DFT results

orthorhombic Ga₃Ni₈Ti [Immm] by r²SCAN → bulk modulus B0 195 GPa
monoclinic CdO₁₁V₄ [C2/m] by r²SCAN → bulk modulus B0 90 GPa
LiCa4Ni3H12 [Im-3m] by r²SCAN → bulk modulus B0 82 GPa
monoclinic GeO₇V₂ [C2/c] by r2SCAN+U → bulk modulus B0 168 GPa
BaSiO3 [P212121] by r²SCAN → bulk modulus B0 61 GPa
TlCuSe4 [P21/c] by r2SCAN+rVV10 → bulk modulus B0 28 GPa
cubic hafnium pyrovanadate (HfV₂O₇) [Pa-3] by r2SCAN+U → bulk modulus B0 78 GPa
monoclinic O₆TiV₂ [C2/m] by r2SCAN+U → bulk modulus B0 178 GPa
tetragonal Al₂P₄SnZn [I-4] by r²SCAN → bulk modulus B0 82 GPa
marcasite-type nickel diantimonide by r²SCAN → bulk modulus B0 96 GPa
rhombohedral InSe₃Sn [R-3] by r2SCAN+rVV10 → bulk modulus B0 33 GPa
LiBeP [P63mc] by r²SCAN → bulk modulus B0 83 GPa